First-principles data

Within HSE06, NiICl (C2/m) is found to have a calculated band-gap energy of 2.39 eV. Within r2SCAN, EuY3 (Imm2) is found to have a ΔE_f of 0.03 eV atom⁻¹. Ba2LaNbO6 (P2_1/c) was studied in r2SCAN, where its ⟨q_Bader⟩(Ba) equals 1.58 e, its ⟨q_Bader⟩(La) equals 2.10 e, its ⟨q_Bader⟩(Nb) equals 2.87 e and its ⟨q_Bader⟩(O) equals -1.35 e. Within r2SCAN+rVV10, Tl2PbGeS4 (P2_1/c) is found to have an n-type DOS effective mass of 0.97 m_e, an effective density of states in the conduction band at room temperature of 2.4e+19 cm⁻³, an energy difference between the first and second conduction bands of 0.03 eV, an effective mass of a hole (m*_h) of 1.5 m_e, a DOS effective mass m*_DOS (holes) of 4.4 m_e and a 300 K effective density of valence-band states N_V of 2.3e+20 cm⁻³. Within HSE06, Ba2AmWO6 (C2/m) is found to have a largest sphere-integrated Am moment magnitude of 5.33 μ_B and a largest sphere-integrated W moment magnitude of 0.40 μ_B. Within r2SCAN, Mo2NiPt (Pmm2) is found to have a V/N of 14.1 Å^3/atom. AgAu2SiTe4 (I-42m) was studied in r2SCAN+rVV10, where its Ag 4d projected DOS at the Fermi level (states/eV per Ag atom) equals 0.21, its Au 5d projected DOS at the Fermi level (states/eV per Au atom) equals 0.42, its Si 3p projected DOS at the Fermi level (states/eV per Si atom) equals 0.061, its Te 5s projected DOS at the Fermi level (states/eV per Te atom) equals 0.008 and its Te 5p projected DOS at the Fermi level (states/eV per Te atom) equals 0.87. La3Ag9Au2 (Immm) was studied in r2SCAN, where its interband ε_2 at 0.5 eV equals 95, its interband ε_2 at 0.75 eV equals 51, its interband ε_2 at 1 eV equals 32, its interband ε_2 at 1.25 eV equals 26, its interband ε_2 at 1.5 eV equals 20 and its interband ε_2 at 2 eV equals 12.